Calculated properties

formula; space group; system; theory; remark; ionization potential [eV]
HfSn2Se6; R-3; sheet, 1 layer; HISS; doubtful: this k-mesh is coarse for a metal; 7.0
SrV₃O₈; #12; (1 1 0) surface, 4.7-Å-thick slab; r²SCAN; -; 6.2